DFT results

When KRb3AuICl2 [Pm] is calculated with CAM-B3LYP, the calculated minimum direct band gap is 6.374 eV.
We ran DFT (PBEsol) on B2NP [Pmc21] and found that its calculated minimum direct band gap is 0.840 eV.
We ran r2SCAN50 on La3YS6 [P3m1] (-1.5% biaxial strain in the (11-20) plane, other dimensions held) and found that its calculated minimum direct band gap is 5.475 eV.
We ran r2SCAN meta-GGA on Cd4SSe3 [R3m] (-2% biaxial strain in the (0001) plane) and found that its calculated minimum direct band gap is 1.022 eV.